Simulation summary

[DFT-r2SCAN] LiCaMgSiN3 (C2/m): DOS effective mass md* of the conduction band = 2.1 m_0, effective conduction band density of states (300 K) = 7.7e+19 cm^-3, gap to the next-higher conduction band = 0.64 eV, effective mass (holes) = 1.1 m_0, density of states effective mass of holes = 1.6 m_0, effective density of states for holes at T = 300 K = 5.2e+19 cm^-3